{"formula": "hexagonal Dy2NiAs2", "sg": "P6_3/mmc", "xc": "DFT (PBEsol)", "direction-averaged CLTE (PBEsol, full QHA, T = 300 K) [ppm/K]": 8.1, "magnitude of the average linear CTE at room temperature from PBEsol [ppm/K]": 7.7}
{"formula": "cubic Mg3Rh5", "sg": "Im-3m", "xc": "DFT (PBEsol)", "direction-averaged CLTE (PBEsol, full QHA, T = 300 K) [ppm/K]": 12.6, "degree of compensation of positive thermal expansion by NTE modes at room temperature, calculated with PBEsol [%]": 0.0}
{"formula": "orthorhombic Mg2RhB6", "sg": "Cmmm", "xc": "DFT (PBEsol)", "direction-averaged CLTE (PBEsol, full QHA, T = 300 K) [ppm/K]": 8.0, "degree of compensation of positive thermal expansion by NTE modes at room temperature, calculated with PBEsol [%]": 0.0}
{"formula": "hexagonal Zr5GaSn3", "sg": "P6_3/mcm", "xc": "DFT (PBEsol)", "direction-averaged CLTE (PBEsol, full QHA, T = 300 K) [ppm/K]": 9.1, "degree of compensation of positive thermal expansion by NTE modes at room temperature, calculated with PBEsol [%]": 0.0, "mismatch in average coefficient of linear thermal expansion (CLTE) between 300 and 1000 K against a reference of 8 × 10⁻⁶/K (PBEsol) [ppm/K]": 1.1}
{"formula": "tetragonal RbLiS", "sg": "P4/nmm", "xc": "PBEsol, fully quasi-harmonic", "direction-averaged CLTE (PBEsol, full QHA, T = 300 K) [ppm/K]": 35.5}
{"formula": "orthorhombic MgPdGa", "sg": "Pnma", "xc": "DFT (PBEsol)", "direction-averaged CLTE (PBEsol, full QHA, T = 300 K) [ppm/K]": 20.0, "degree of compensation of positive thermal expansion by NTE modes at room temperature, calculated with PBEsol [%]": 0.0, "PBEsol Bα² (bulk modulus B at 0 K, mean linear CTE α at room temperature) [J/(m³ K²)]": 25.5}
{"formula": "cubic Sc3InO", "sg": "Pm-3m", "xc": "PBEsol, fully quasi-harmonic", "direction-averaged CLTE (PBEsol, full QHA, T = 300 K) [ppm/K]": 12.0}
{"formula": "trigonal LiSmCu2P2", "sg": "P-3m1", "xc": "DFT (PBEsol)", "direction-averaged CLTE (PBEsol, full QHA, T = 300 K) [ppm/K]": 17.8}
{"formula": "hexagonal Ti3Mo2Si3C", "sg": "P6_3/mcm", "xc": "DFT (PBEsol)", "direction-averaged CLTE (PBEsol, full QHA, T = 300 K) [ppm/K]": 6.7, "degree of compensation of positive thermal expansion by NTE modes at room temperature, calculated with PBEsol [%]": 0.0}
{"formula": "hexagonal PaB2", "sg": "P6/mmm", "xc": "PBEsol, fully quasi-harmonic", "direction-averaged CLTE (PBEsol, full QHA, T = 300 K) [ppm/K]": 5.5}
{"formula": "MoH2", "sg": "P63mc", "xc": "PBEsol, fully quasi-harmonic", "direction-averaged CLTE (PBEsol, full QHA, T = 300 K) [ppm/K]": 5.5}
{"formula": "PaTaMo2", "sg": "Fm-3m", "xc": "PBEsol, fully quasi-harmonic", "direction-averaged CLTE (PBEsol, full QHA, T = 300 K) [ppm/K]": 8.2}
{"formula": "tetragonal NaCu4P2", "sg": "P4_2/mnm", "xc": "DFT (PBEsol)", "direction-averaged CLTE (PBEsol, full QHA, T = 300 K) [ppm/K]": 17.3, "degree of compensation of positive thermal expansion by NTE modes at room temperature, calculated with PBEsol [%]": 0.0, "PBEsol Bα² (bulk modulus B at 0 K, mean linear CTE α at room temperature) [J/(m³ K²)]": 27.8}
{"formula": "alpha-LiAlO2", "sg": "R-3m", "experiment": "LiAlO2 (phase not stated): linear thermal expansion coefficient 12.42 10⁻⁶/K (298 to 1273 K)", "xc": "DFT (PBEsol)", "direction-averaged CLTE (PBEsol, full QHA, T = 300 K) [ppm/K]": 13.8, "degree of compensation of positive thermal expansion by NTE modes at room temperature, calculated with PBEsol [%]": 0.0}
{"formula": "tetragonal Th3Si2", "sg": "P4/mbm", "xc": "PBEsol, fully quasi-harmonic", "direction-averaged CLTE (PBEsol, full QHA, T = 300 K) [ppm/K]": 7.7}
{"formula": "tetragonal YbAg2Si2", "sg": "I4/mmm", "xc": "DFT (PBEsol)", "direction-averaged CLTE (PBEsol, full QHA, T = 300 K) [ppm/K]": 15.3, "degree of compensation of positive thermal expansion by NTE modes at room temperature, calculated with PBEsol [%]": 0.0}